Computed values

HSE06-D3(BJ)//r2SCAN+rVV10 predicts that the etch step (*NH)2(*O)Si(OH) + HF(g) + NH3(g) → (*NH)2SiF(OH) + *OH + NH3(g) (HF breaking the Si-O back bond, with NH3 as the proton's relay) on amorphous Si2N2O with 1.7 NH2, 3.4 OH and 3.4 NH per nm² (at the Si that starts bonded to O at 1.62, O at 1.66, N at 1.70 and N at 1.73 Å, whose 1.66 Å bond breaks, 1.18 nm² cell) (remark: r2SCAN+rVV10 missed its lab check on barriers; a higher saddle may lie on the way; a proton is already shared or passed in the adsorbed state; its edge-sharing tetrahedra may be unusually reactive; one patch of a glass that a learned potential made; one site of one small amorphous model; the surface is metastable, as it has a lower form) has an energy barrier from the adsorbed reactants to the transition state of 1.53 eV. RPBE//r2SCAN+rVV10 predicts that the etch step (*Si)3SiBr + H2O(g) → (*Si)3Si(OH) + HBr(g) (H2O replacing Br) on Si(111), with one Br on each top Si atom (1.15 nm² cell) (remark: r2SCAN+rVV10 missed its lab check on barriers; a higher saddle may lie on the way) has an energy barrier from the adsorbed reactants to the transition state of 2.07 eV, a TS energy relative to isolated reactants of 2.10 eV and an E(TS) − E(adsorbed products) of 2.21 eV. rev-vdW-DF2//r2SCAN+rVV10 predicts that the etch step (*O)3SiF + HCl(g) + NH3(g) → (*O)2SiClF + *OH + NH3(g) (HCl breaking the Si-O back bond, with NH3 as the proton's relay) on α-cristobalite SiO2(101) with 4.9 single silanols per nm² (1.63 nm² cell) (remark: r2SCAN+rVV10 missed its lab check on barriers; a higher saddle may lie on the way; a proton is already shared or passed in the adsorbed state; the saddle covers only a later part of the step) has an energy barrier from the adsorbed reactants to the transition state of 2.05 eV. HSE06-D3(BJ)//r2SCAN+rVV10 predicts that the reaction OH* + NH3 → NH2* + H2O (surface group's replacement) on hydroxylated rutile SnO2(110), with 4.7 terminal OH and 4.7 bridging OH per nm² (1.29 nm² cell) (remark: not checked against measurements; sensitive to the slab's thickness) has an activation barrier from the adsorbed state of 2.36 eV, an E$_{TS}$ relative to separated reactants of 1.78 eV and a reverse activation barrier measured from the adsorbed final state of 2.06 eV. r2SCAN+rVV10 gives the reaction O-Ta(NtBu)(NEt2)2* + H2O → O-Ta(NtBu)(NEt2)(OH)* + HNEt2 (co-reactant's ligand exchange; following O-H* + Ta(NtBu)(NEt2)3 → O-Ta(NtBu)(NEt2)2* + HNEt2; the grafted Ta is bonded to one O and one OH of the surface) on La$_{2}$O$_{3}$ (0001) (hexagonal, hydroxylated, 10.0 OH/nm²) (surface cell area 1.20 nm²) (remark: this method missed its lab check on barriers; the barrier may be largely the molecule's release from another site) an activation barrier from the adsorbed state of 0.24 eV, an E$_{TS}$ relative to separated reactants of -0.61 eV, a reverse activation barrier measured from the adsorbed final state of 0.36 eV and an overall activation energy, largest rise from any state to a later one, with desorption included of 0.52 eV. rev-vdW-DF2//r2SCAN+rVV10 gives the reaction O-H* + Ti(NEt2)4 → O-Ti(NEt2)3* + HNEt2 (first ligand exchange) on hydroxylated anatase TiO$_{2}$(001) with 4.7 terminal OH/nm² (surface cell area 1.28 nm²) (remark: r2SCAN+rVV10 missed its lab check on barriers; a barrierless path may exist; a higher saddle may lie on the way; a lower path may exist; crowded by its periodic images; no saddle was found) a reaction barrier referenced to the starting point of the path of 0.47 eV and an overall activation energy, largest rise from any state to a later one, with desorption included of 0.47 eV. HSE06-D3(BJ)//r2SCAN+rVV10 predicts that the etch step (*N)2(*NH)SiCl + HCl(g) → (*N)(*NH)SiCl2 + *NH (HCl breaking the Si-N back bond (to *N)) on β-Si3N4(0001) with 6.0 Cl and 6.0 NH per nm² (1.50 nm² cell) (remark: r2SCAN+rVV10 missed its lab check on barriers; a higher saddle may lie on the way; the saddle covers only a later part of the step; the saddle may be that of another motion) has an energy barrier from the adsorbed reactants to the transition state of 2.72 eV and a TS energy relative to isolated reactants of 2.53 eV. ωB97M-V//r2SCAN+rVV10 gives the reaction C2H5* + H* → C2H6(g) (recombinative desorption) at two top atoms that face each other across a trough (Al-C2H5 and As-H) on otherwise clean (110)-oriented AlAs surface (surface cell area 1.36 nm²) (remark: r2SCAN+rVV10 missed its lab check on barriers) an activation barrier of 1.24 eV and a reverse activation barrier measured from the adsorbed final state of 1.98 eV. r2SCAN+rVV10 gives the reaction As(CH3)3(g) → As(CH3)2* + CH3* (dissociative adsorption; As(CH3)2 goes to the P atom and CH3 to the In atom) at the two atoms of one dimer (bare In and bare P) on clean mixed-dimer 2×4 reconstruction of InP(001) (2.77 nm² surface cell) (remark: this method missed its lab check on barriers) an E$_{a}$ (from the adsorbed state) of 1.93 eV, a TS energy relative to isolated reactants of 1.02 eV and a reverse activation barrier E$_{a}$,r of 1.93 eV. RPBE//r2SCAN+rVV10 predicts that the etch step (*Ge)GeBr3 + HBr(g) → *GeH + GeBr4(g) (HBr breaking the last Ge-Ge back bond; once the site has reacted with 2 Br2) on Ge(100)-(2×1), with one Br on each dimer atom (1.28 nm² cell) (remark: r2SCAN+rVV10 missed its lab check on barriers; a barrierless path may exist; a higher saddle may lie on the way; includes the strain of a crowded layer; other bonds change too; the saddle covers only a later part of the step) has a kinetic barrier from the starting point of the reaction pathway of 1.51 eV and a TS energy relative to isolated reactants of -0.94 eV. RPBE//r2SCAN+rVV10 predicts that the reaction Zn(C2H5)2(g) + NH2* → NH(ZnC2H5)* + C2H6(g) (exchange with a surface group; the two bonds swap partners) at a surface Al atom on (10$\bar{1}$0)-oriented AlN surface, otherwise free of adsorbates (H* on a neighboring N, 1.23 nm² periodic cell) (remark: not checked against measurements; a barrierless path may exist; a higher saddle may lie on the way; a lower path may exist; the saddle covers only a later part of the step) has a forward energy barrier from the beginning of the minimum-energy path of 1.04 eV, a TS energy relative to isolated reactants of -0.18 eV and an overall activation energy (maximum energy increase from any state to any later state, including desorption) of 1.04 eV. rev-vdW-DF2//r2SCAN+rVV10 predicts that the reaction PH3(g) → PH2* + H* (dissociative adsorption) at two atoms of one trimer (bare As and bare As) on InAs(111)B-2×2 free of foreign adsorbates (surface cell area 1.92 nm²) (remark: r2SCAN+rVV10 missed its lab check on barriers) has an activation barrier from the adsorbed state of 2.07 eV, an E$_{TS}$ relative to separated reactants of 1.78 eV and an overall activation energy, largest rise from any state to a later one of 2.07 eV. rev-vdW-DF2//r2SCAN+rVV10 gives the reaction O-H* + O-AlMe2* → (O)2AlMe* + CH4 (later ligand exchange; following O-H* + AlMe3 → O-AlMe2* + CH4; the grafted Al is bonded to one O and one OH of the surface) on amorphous Ta$_{2}$O$_{5}$ surface with an OH density of 4.7 nm⁻² (surface cell area 1.27 nm²) (remark: r2SCAN+rVV10 missed its lab check on barriers; one patch of a glass that a learned potential made) an activation barrier of 0.95 eV and a reverse activation barrier measured from the adsorbed final state of 1.27 eV. rev-vdW-DF2//r2SCAN+rVV10 gives the reaction GeCl3* → GeCl2* + Cl* (decomposition of an adsorbed fragment; the group's Cl moves to a surface Ge atom that is two bonds from its site, and its Ge atom bonds to a surface Ge atom that is two bonds from its site) at the two atoms of one dimer (Ge-GeCl3 and Ge-Cl) on (001)-(2×1) surface of Si with a Ge surface layer one atom thick, clean away from the reaction site (surface cell area 2.36 nm²) (remark: r2SCAN+rVV10 missed its lab check on barriers; a state with two lone dangling bonds may have a lower, spin-polarized form; may be too high, as neighbouring dimers tilt alike at a saddle) an activation barrier of 0.53 eV and a reverse activation barrier E$_{a}$(rev) of 0.46 eV. RPBE//r2SCAN+rVV10 gives the reaction NH2* + H* → NH3(g) (recombinative desorption) at two neighbouring top atoms (In-NH2 and In-H) on InN(0001) surface with spectator H adatoms away from the reaction site (H on 3 of every 4 surface atoms, 1.30 nm² slab cell) (remark: r2SCAN+rVV10 missed its lab check on barriers; the surface rearranged as it relaxed) an activation barrier of 1.10 eV. rev-vdW-DF2//r2SCAN+rVV10 predicts that the reaction Ga(CH3)3(g) → Ga(CH3)2* + CH3* (dissociative adsorption; Ga(CH3)2 goes to the N atom and CH3 to the B atom) at two bonded surface atoms (bare B and bare N) on bare GaN(10$\bar{1}$0) (surface cell area 1.32 nm²) (remark: r2SCAN+rVV10 missed its lab check on barriers) has an activation barrier from the adsorbed state of 0.82 eV, an E$_{TS}$ relative to separated reactants of -0.34 eV and a reverse activation barrier E$_{a}$(rev) of 0.65 eV.